At the rev-vdW-DF2 level, adsorbed PF3 on Si-terminated tetragonal MoSi2(112) shows a shortest P-Mo distance (adsorbate P, surface Mo) of 2.38 Å, a shortest P-Si distance (adsorbate P, surface Si) of 2.75 Å and a longest intra-adsorbate F-P bond length of 1.61 Å.